Computed values

We ran r²SCAN with HSE06 band edges on lithium at the magnesium position (Li_{Mg}) in monoclinic SrLaMgTaO₆ in Pc (remark: further charges may be stable) and found that its ZPL of the conduction-band-to-defect transition (initial charge state 0) is 4.83 eV, its relaxation energy for electron capture in charge state 0 is 1.36 eV, its average vibrational quantum for electron capture by a centre of charge 0 is 49 meV, its lower bound on the HR factor for electron capture at charge 0 is 28.0, its classical barrier for nonradiative electron capture in the 0 charge state is 2.21 eV and its Eem (radiative e⁻ capture, initial charge 0) is 3.47 eV.
When iron at the silicon position (Fe_{Si}) in hexagonal BaSi₄O₉ in P-6c2 (Wyckoff 2c, x = 1/3, y = 2/3, z = 0) is calculated with DFT-HSE06, the ZPL energy for hole capture by the -2 charge state is 5.29 eV, the reorganisation energy λ for hole capture by a centre of charge -2 is 1.29 eV, the average phonon energy ⟨ħω⟩ for hole trapping at a defect of charge -2 is 87 meV, the S (Huang–Rhys, lower bound) for h⁺ capture at q = -2 is 14.8, the classical barrier ΔEb for non-radiative hole capture in the -2 charge state is 3.12 eV and the photoluminescence peak energy for radiative recombination of a valence-band hole with the defect in charge state -2 is 4.01 eV.